Computed values

Within HSE, an In atom occupying a C lattice site (InC) in 3C-SiC (net charge: +1, number of unpaired electrons: 2) (remark: rough, as its electronic state depends on the k-points) is found to have an on-site spring constant k_min of indium in the most compliant direction of 15.3 eV/Å², an on-site IFC of In (intermediate axis) of 15.3 eV/Å² and an on-site force constant of In along the stiffest direction of 24.4 eV/Å².